Calculated properties

the reaction SiH3N(CH3)2* → N(CH3)2* + SiH3* on Si-terminated C54-TiSi2(111) precovered with 8.8 CH3 per nm² (1.36 nm² cell) was studied in harmonic transition-state theory on r2SCAN+rVV10//rev-vdW-DF2 (remark: the same calculation in rev-vdW-DF2 missed its lab check on clean surfaces' barriers; the surface itself rearranges; an adsorbed state may be short-lived; it may split as it lands; the barrier may be far too high, as the path may not begin at the reactant's lowest pose; the layer rearranges into a higher form than its reference, and a lower one may exist; may include a further rebuilding of the surface; the barrier may be far too high, as the top wasn't joined to the reactant; no saddle, as the path falls straight to the products; may be too fast, as any rise to the separated fragments isn't counted), where its lg(k_fwd/s⁻¹) at 200 °C equals -13.4, its lg(k_fwd/s⁻¹) at 300 °C equals -9.4 and its lg(k_fwd/s⁻¹) at 400 °C equals -6.6.
the reaction Ru(EtCp)(dmpd)* → Ru(CH3C(CH)CHC(CH2)CH3)(EtCp)* + H* on Ru(10-15) precovered with 5.9 CO per nm² (1.69 nm² cell, dmpd: 2,4-dimethylpentadienyl) was studied in harmonic transition-state theory on r2SCAN+rVV10//rev-vdW-DF2 (remark: the same calculation in rev-vdW-DF2 missed its lab check on clean surfaces' barriers; the barrier may be too high, as the path starts above the reactants' lowest state; may be too fast, as any rise to the separated fragments isn't counted), where its lg(k_fwd/s⁻¹) at 200 °C equals 9.3, its lg(k_fwd/s⁻¹) at 300 °C equals 10.3 and its lg(k_fwd/s⁻¹) at 400 °C equals 10.9.
Within harmonic transition-state theory on r2SCAN+rVV10//rev-vdW-DF2, dissociation of adsorbed Rh(acac)(CO)2 into Rh(CO)2* and acac* on rhodium(111) bearing a CO precoverage of 3.8 nm⁻² (1.57 nm² cell, acac: acetylacetonate) (remark: the same calculation in rev-vdW-DF2 missed its lab check on clean surfaces' barriers; the slab's lower magnetic state isn't used; may be too fast, as any rise to the separated fragments isn't counted) is found to have a lg(k_fwd/s⁻¹) at 200 °C of 2.7, a lg(k_fwd/s⁻¹) at 300 °C of 4.4, a lg(k_fwd/s⁻¹) at 400 °C of 5.7 and a log10(reaction probability per collision from the gas) at 300 °C, site blocking by the layer ignored of 0.0.
Within harmonic transition-state theory on rev-vdW-DF2, the reaction MoCpN(CO)* → MoCpN* + CO* on Mo(110) precovered with 10.7 O per nm² (in-plane cell area 1.12 nm²) (remark: this method missed its lab check on clean surfaces' barriers; the layer rearranges into a higher form than its reference, and a lower one may exist; the layer has a lower arrangement that the search missed; the barrier may be far too high, as the path may not begin at the reactant's lowest pose) is found to have a lg(k_fwd/s⁻¹) at 200 °C of -2.6, a lg(k_fwd/s⁻¹) at 300 °C of 0.1 and a lg(k_fwd/s⁻¹) at 400 °C of 2.1.
the reaction RhF6* → RhF5* + F* on Si-terminated MnP-type RhSi(011) (axes b < a < c) precovered with 10.1 F per nm² (in-plane cell area 1.58 nm²) was studied in harmonic transition-state theory on optB88-vdW//rev-vdW-DF2 (remark: the same calculation in rev-vdW-DF2 missed its lab check on clean surfaces' barriers; the surface itself rearranges; it may split as it lands; the layer has a lower arrangement that the search missed; the saddle has no imaginary mode on a rigid slab; a structure isn't fully relaxed; the layer rearranges into a higher form than its reference, and a lower one may exist; may include a further rebuilding of the surface; may be too fast, as any rise to the separated fragments isn't counted), where its lg(k_fwd/s⁻¹) at 200 °C equals 9.4, its lg(k_fwd/s⁻¹) at 300 °C equals 10.1 and its lg(k_fwd/s⁻¹) at 400 °C equals 10.6.
Within harmonic transition-state theory on r2SCAN+rVV10//rev-vdW-DF2, the reaction Al(iPr-amd)Cl* → AlCl* + iPr-amd* on Al/Cu-terminated η2-CuAl(001) (axes b < c < a) (iPr-amd: N,N'-diisopropylacetamidinate) (remark: the same calculation in rev-vdW-DF2 missed its lab check on barriers; DFT didn't follow the whole path) is found to have a lg(k_fwd/s⁻¹) at 200 °C of -2.2, a lg(k_fwd/s⁻¹) at 300 °C of 0.7, a lg(k_fwd/s⁻¹) at 400 °C of 2.7 and a log10 of the reverse rate constant in s⁻¹ at 300 °C, per site at unit coverages of 4.2.
the Langmuir–Hinshelwood step Co(tmeda)(C2H5)Cl* + H* → Co(tmeda)Cl* + C2H6* on Co(0001) (tmeda: tetramethylethylenediamine) was studied in harmonic transition-state theory on RPBE//rev-vdW-DF2 (remark: the barrier may be far too high, as the path may not begin at the reactant's lowest pose; further bonds break past the saddle), where its log10 k_fwd (s⁻¹ per site, unit coverages) at 200 °C equals -3.8, its log10 k_fwd (s⁻¹ per site, unit coverages) at 300 °C equals -1.0 and its log10 k_fwd (s⁻¹ per site, unit coverages) at 400 °C equals 0.9.
the reaction Ir(hfac)(CO)2* → Ir(CF3C(O)CC(CF3)O)(CO)2* + H* on Ir(111) precovered with 1.2 hfac per nm² (1.61 nm² cell, hfac: hexafluoroacetylacetonate) was studied in harmonic transition-state theory on optB88-vdW//rev-vdW-DF2 (remark: the same calculation in rev-vdW-DF2 missed its lab check on clean surfaces' barriers; may be too fast, as any rise to the separated fragments isn't counted), where its lg(k_fwd/s⁻¹) at 200 °C equals 3.2, its lg(k_fwd/s⁻¹) at 300 °C equals 4.9, its lg(k_fwd/s⁻¹) at 400 °C equals 6.0 and its log10(reaction probability per collision from the gas) at 300 °C, site blocking by the layer ignored equals 0.0.
SiH2Cl2* → SiH2Cl* + Cl* on Nb-precovered, Si-terminated NbSi2(10-12) (16.9 Nb/nm²) (in-plane cell area 1.53 nm²) was studied in harmonic transition-state theory on RPBE//rev-vdW-DF2 (remark: the surface itself rearranges; an adsorbed state may be short-lived; it may split as it lands; the layer has a lower arrangement that the search missed; the layer is metastable; further bonds break past the saddle), where its lg(k_fwd/s⁻¹) at 200 °C equals 12.6, its lg(k_fwd/s⁻¹) at 300 °C equals 12.6 and its lg(k_fwd/s⁻¹) at 400 °C equals 12.6.
Within harmonic transition-state theory on r2SCAN+rVV10//rev-vdW-DF2, *Mo(NH3)(CO)4 → *Mo(CO)4 + *NH3 on β-Mo2N(001) (Mo/N-terminated) (remark: the same calculation in rev-vdW-DF2 missed its lab check on barriers; only an estimate, as no saddle converged) is found to have a lg(k_fwd/s⁻¹) at 200 °C of 6.7, a lg(k_fwd/s⁻¹) at 300 °C of 7.8 and a lg(k_fwd/s⁻¹) at 400 °C of 8.5.
Within harmonic transition-state theory on rev-vdW-DF2, the reaction Ta(N(CH3)2)5(NH3)* → Ta(HN(CH3)2)(N(CH3)2)4(NH2)* on N-terminated ε-TaN(10-11) (remark: this method missed its lab check on barriers; further bonds break past the saddle) is found to have a lg(k_fwd/s⁻¹) at 200 °C of 6.5, a lg(k_fwd/s⁻¹) at 300 °C of 7.1, a lg(k_fwd/s⁻¹) at 400 °C of 7.5 and a log10(k_rev/s⁻¹) at 300 °C of -1.3.
Within harmonic transition-state theory on optB88-vdW//rev-vdW-DF2, cyclo[CH(O)CHCHCHCHCH]* + O* → cyclo[CCHCH(O)CHCHCH]* + OH* on W(110) (remark: the same calculation in rev-vdW-DF2 missed its lab check on barriers) is found to have a log10 k_fwd (s⁻¹ per site, unit coverages) at 200 °C of -3.0, a log10 k_fwd (s⁻¹ per site, unit coverages) at 300 °C of -0.1, a log10 k_fwd (s⁻¹ per site, unit coverages) at 400 °C of 1.8 and a log10 of the reverse rate constant in s⁻¹ at 300 °C, per site at unit coverages of 6.9.
the reaction Ni(CH2CHCH2)(Cp)* → Ni(CH2CHCH)(Cp)* + H* on Ni-terminated δ-Ni2Si(100) (axes b < a < c) precovered with 1.9 CH2CHCH2 per nm² (in-plane cell area 1.05 nm²) was studied in harmonic transition-state theory on optB88-vdW//rev-vdW-DF2 (remark: the same calculation in rev-vdW-DF2 missed its lab check on clean surfaces' barriers; the layer rearranges into a higher form than its reference, and a lower one may exist; an adsorbate's ring lies on the surface, and has nearly left its metal; may be too fast, as any rise to the separated fragments isn't counted), where its lg(k_fwd/s⁻¹) at 200 °C equals 6.3, its lg(k_fwd/s⁻¹) at 300 °C equals 7.5 and its lg(k_fwd/s⁻¹) at 400 °C equals 8.3.
Within harmonic transition-state theory on RPBE//rev-vdW-DF2, adsorbed CFCCHC(CF2)O → adsorbed CF2CCHCCF + adsorbed O on θ-CuAl2(101) with Al/Cu termination (remark: the surface itself rearranges) is found to have a lg(k_fwd/s⁻¹) at 200 °C of 7.1, a lg(k_fwd/s⁻¹) at 300 °C of 8.3 and a lg(k_fwd/s⁻¹) at 400 °C of 9.1.
the reaction MoO2I* → MoOI* + O* on Mo/Si-terminated tetragonal MoSi2(110) was studied in harmonic transition-state theory on optB88-vdW//rev-vdW-DF2 (remark: the same calculation in rev-vdW-DF2 missed its lab check on barriers), where its lg(k_fwd/s⁻¹) at 200 °C equals 7.6, its lg(k_fwd/s⁻¹) at 300 °C equals 8.5, its lg(k_fwd/s⁻¹) at 400 °C equals 9.0 and its log10 of the reverse rate constant in s⁻¹ at 300 °C, per site at unit coverages equals 7.9.
Within harmonic transition-state theory on RPBE//rev-vdW-DF2, the reaction WO2Cl* → WO2* + Cl* on Si-terminated tetragonal WSi2(112) precovered with 12.9 O per nm² (1.24 nm² cell) (remark: the surface itself rearranges; the layer rearranges into a higher form than its reference, and a lower one may exist; the saddle has no imaginary mode on a rigid slab; may include a further rebuilding of the surface) is found to have a lg(k_fwd/s⁻¹) at 200 °C of 9.1, a lg(k_fwd/s⁻¹) at 300 °C of 9.7, a lg(k_fwd/s⁻¹) at 400 °C of 10.0 and a log10 of the reverse rate constant in s⁻¹ at 300 °C, per site at unit coverages of 9.7.
Within harmonic transition-state theory on optB88-vdW//rev-vdW-DF2, the reaction AlH3(N(CH3)3)* → AlH2(N(CH3)3)* + H* on Al-terminated RuAl(100) precovered with 2.5 Me-amd per nm² (1.61 nm² cell, Me-amd: N,N'-dimethylacetamidinate) (remark: the same calculation in rev-vdW-DF2 missed its lab check on clean surfaces' barriers; may be too fast, as any rise to the separated fragments isn't counted) is found to have a lg(k_fwd/s⁻¹) at 200 °C of 5.1, a lg(k_fwd/s⁻¹) at 300 °C of 6.5 and a lg(k_fwd/s⁻¹) at 400 °C of 7.5.
the reaction Al(N(CH3)2)(acac)* → Al(acac)* + N(CH3)2* on Al-terminated NiAl(100) (acac: acetylacetonate) was studied in harmonic transition-state theory on RPBE//rev-vdW-DF2, where its lg(k_fwd/s⁻¹) at 200 °C equals 0.3, its lg(k_fwd/s⁻¹) at 300 °C equals 2.5, its lg(k_fwd/s⁻¹) at 400 °C equals 3.9 and its log10 of the reverse rate constant in s⁻¹ at 300 °C, per site at unit coverages equals 6.4.
Si2H6* scission to SiH3SiH2* + H* on Si-terminated IrSi (011) (axis convention b < a < c) precovered by 5.1 F nm⁻² (in-plane cell area 1.57 nm²) was studied in harmonic transition-state theory on optB88-vdW//rev-vdW-DF2 (remark: the same calculation in rev-vdW-DF2 missed its lab check on clean surfaces' barriers; an adsorbed state may be short-lived; it may split as it lands), where its lg(k_fwd/s⁻¹) at 200 °C equals 10.8, its lg(k_fwd/s⁻¹) at 300 °C equals 11.1 and its lg(k_fwd/s⁻¹) at 400 °C equals 11.3.
Within harmonic transition-state theory on r2SCAN+rVV10//rev-vdW-DF2, SiHCH3(ads) → CH3(ads) + SiH(ads) on NiSi(010) (Ni–Si termination, axis order b < a < c) (remark: the same calculation in rev-vdW-DF2 missed its lab check on barriers) is found to have a lg(k_fwd/s⁻¹) at 200 °C of 3.2, a lg(k_fwd/s⁻¹) at 300 °C of 4.9, a lg(k_fwd/s⁻¹) at 400 °C of 6.0 and a log10 of the reverse rate constant in s⁻¹ at 300 °C, per site at unit coverages of 4.5.
Within harmonic transition-state theory on RPBE//rev-vdW-DF2, the reaction CpH* → cyclo[CCH2CHCHCH]* + H* on Hf/N-terminated HfN(100) is found to have a lg(k_fwd/s⁻¹) at 200 °C of -0.3, a lg(k_fwd/s⁻¹) at 300 °C of 2.3, a lg(k_fwd/s⁻¹) at 400 °C of 4.1, a log10 of the reverse rate constant in s⁻¹ at 300 °C, per site at unit coverages of 6.6 and a log10 of the reactive sticking probability at 300 °C of -10.2.
Within harmonic transition-state theory on rev-vdW-DF2, HCN(ads) → CN(ads) + H(ads) on the Pt(111) surface (remark: this method missed its lab check on barriers) is found to have a lg(k_fwd/s⁻¹) at 200 °C of 4.5, a lg(k_fwd/s⁻¹) at 300 °C of 6.1, a lg(k_fwd/s⁻¹) at 400 °C of 7.2, a log10 of the reverse rate constant in s⁻¹ at 300 °C, per site at unit coverages of 5.2 and a log10 of the reactive sticking probability at 300 °C of -1.1.
the reaction CoCp(CO)2* → CoCp(CO)* + CO* on Si-terminated CoSi2(111) precovered with 16.1 Si per nm² (in-plane cell area 1.49 nm²) was studied in harmonic transition-state theory on RPBE//rev-vdW-DF2 (remark: may be too fast, as any rise to the separated fragments isn't counted; the reactant is unbound in this method, so this means little), where its lg(k_fwd/s⁻¹) at 200 °C equals 6.2, its lg(k_fwd/s⁻¹) at 300 °C equals 7.5 and its lg(k_fwd/s⁻¹) at 400 °C equals 8.4.
loss of CO from adsorbed Ni(CO)4, giving Ni(CO)3* and CO*, on Si-terminated NiSi2(111) already carrying 2.6 N(CH3)2 per nm² (in-plane cell area 1.15 nm²) was studied in harmonic transition-state theory on RPBE//rev-vdW-DF2 (remark: an adsorbed state may be short-lived; may be too fast, as any rise to the separated fragments isn't counted; the reactant is unbound in this method, so this means little), where its lg(k_fwd/s⁻¹) at 200 °C equals -8.5, its lg(k_fwd/s⁻¹) at 300 °C equals -5.1 and its lg(k_fwd/s⁻¹) at 400 °C equals -2.7.
Within harmonic transition-state theory on rev-vdW-DF2, the reaction CH3I* → CH3* + I* on Si-terminated Mo5Si3(110) (remark: this method missed its lab check on barriers) is found to have a lg(k_fwd/s⁻¹) at 200 °C of 5.8, a lg(k_fwd/s⁻¹) at 300 °C of 7.1, a lg(k_fwd/s⁻¹) at 400 °C of 8.0, a log10 of the reverse rate constant in s⁻¹ at 300 °C, per site at unit coverages of -6.4 and a log10 of the reactive sticking probability at 300 °C of -0.9.
cleavage of SiH2I2* into SiH2I* and I* on CsCl-structured RuSi(110) with Ru/Si termination and 12.3 preadsorbed F per nm² (in-plane cell area 0.97 nm²) was studied in harmonic transition-state theory on optB88-vdW//rev-vdW-DF2 (remark: the same calculation in rev-vdW-DF2 missed its lab check on clean surfaces' barriers; the surface itself rearranges; the layer rearranges into a lower form than its reference; an adsorbed state may be short-lived; it may split as it lands; the layer has a lower arrangement that the search missed; counts from the reactant's rearranged layer; the top may be too high, as its layer is in a higher form than the reactant's; may include a further rebuilding of the surface; only an estimate, as no saddle converged; further bonds break past the saddle), where its lg(k_fwd/s⁻¹) at 200 °C equals -5.0, its lg(k_fwd/s⁻¹) at 300 °C equals -2.1 and its lg(k_fwd/s⁻¹) at 400 °C equals -0.1.
the reaction Al(C2H5)3F* + ZrF3* → Al(C2H5)2F* + Zr(C2H5)F3* on Al-terminated D023-ZrAl3(110) was studied in harmonic transition-state theory on optB88-vdW//rev-vdW-DF2 (remark: the same calculation in rev-vdW-DF2 missed its lab check on barriers; the path's real top is probably higher; only an estimate, as no saddle converged), where its log10 k_fwd (s⁻¹ per site, unit coverages) at 200 °C equals 10.8, its log10 k_fwd (s⁻¹ per site, unit coverages) at 300 °C equals 11.1, its log10 k_fwd (s⁻¹ per site, unit coverages) at 400 °C equals 11.3 and its log10 of the reverse rate constant in s⁻¹ at 300 °C, per site at unit coverages equals 5.5.
Al(CH3)2Cl* → Al(CH3)Cl* + CH3* over Al3Sc(111) terminated by Al and Sc, Br precoverage 7.7 nm⁻² (in-plane cell area 1.16 nm²) was studied in harmonic transition-state theory on RPBE//rev-vdW-DF2 (remark: may be too fast, as any rise to the separated fragments isn't counted; the reactant is unbound in this method, so this means little), where its lg(k_fwd/s⁻¹) at 200 °C equals -21.3, its lg(k_fwd/s⁻¹) at 300 °C equals -15.8 and its lg(k_fwd/s⁻¹) at 400 °C equals -11.9.
the elementary step *NH3 → *NH2 + *H over Sc/Si-terminated ScSi(010) (lattice parameters ordered c < a < b) was studied in harmonic transition-state theory on RPBE//rev-vdW-DF2, where its lg(k_fwd/s⁻¹) at 200 °C equals 2.3, its lg(k_fwd/s⁻¹) at 300 °C equals 4.0, its lg(k_fwd/s⁻¹) at 400 °C equals 5.3, its log10 of the reverse rate constant in s⁻¹ at 300 °C, per site at unit coverages equals -1.7 and its log10 of the reactive sticking probability at 300 °C equals -5.6.
the elementary step CHCHCH* + * → C2H2* + CH* on Al-terminated Ni2Al3(10-11) was studied in harmonic transition-state theory on rev-vdW-DF2 (remark: this method missed its lab check on barriers; a much lower path may exist), where its lg(k_fwd/s⁻¹) at 200 °C equals -2.2, its lg(k_fwd/s⁻¹) at 300 °C equals 0.4, its lg(k_fwd/s⁻¹) at 400 °C equals 2.3 and its log10 of the reverse rate constant in s⁻¹ at 300 °C, per site at unit coverages equals -6.3.
Within harmonic transition-state theory on r2SCAN+rVV10//rev-vdW-DF2, SiH3Cl* → SiH2Cl* + H* on the Si-terminated Mo3Si(110) surface with 3.7 N(CH3)2/nm² preadsorbed (in-plane cell area 1.35 nm²) (remark: the same calculation in rev-vdW-DF2 missed its lab check on clean surfaces' barriers; an adsorbed state may be short-lived; the layer rearranges into a higher form than its reference, and a lower one may exist; the search may have missed a lower arrangement of the layer) is found to have a lg(k_fwd/s⁻¹) at 200 °C of 10.5, a lg(k_fwd/s⁻¹) at 300 °C of 11.0 and a lg(k_fwd/s⁻¹) at 400 °C of 11.4.